Simulation summary

compound; case; functional; remark; surface-normal component of the infrared intensity per cell [km/mol]
aminated m-HfO2(001) (bridging NH2: 3.8 nm⁻², bridging OH: 3.8 nm⁻²); band of the scissor of NH2 bonded to two Hf (2 modes per cell) at the reacting site after the step N-H* + HfCl4 → N-HfCl3* + HCl, 1.1 nm² cell; r2SCAN+rVV10; "not checked against measurements; the product may have lower forms"; 24
(10-10) surface of β-Si3N4 bearing 4.5 NH2 and 4.5 NH per square nanometer; band of the bend of NH bonded to two Si (2 modes per cell) at the reacting site before the step N-H* + Hf(NMe2)4 → N-Hf(NMe2)3* + HNMe2, 1.3 nm² cell; DFT (PBEsol); not checked against measurements; 0.6
alpha-cristobalite SiO2 (101) surface carrying 4.9 × 10¹⁴ single silanols/cm²; "band of the bend of OH bonded to Si (mixed with the Si-O stretch of OH bonded to Si; bend of OH bonded to B; the highest in wavenumber of 3 such; 2 modes per cell) at the reacting site before the step B-O-H* + HfCl4 → B-O-HfCl3* + HCl (earlier: BCl3 binds at O-H and loses Cl as HCl, then H2O replaces the grafted group's Cl with OH, releasing HCl (twice)), 1.6 nm² cell"; DFT (PBEsol); not checked against measurements; 67
AlN(10-10), with one OH on each top Al and one H on each top N; "band of the bend of NH bonded to three Al (the lower in wavenumber of 2 such; one mode per cell) at the reacting site after the step O-H* + HfCl4 → O-HfCl3* + HCl, 0.9 nm² cell"; DFT (PBEsol); "not checked against measurements; the product may have lower forms"; 23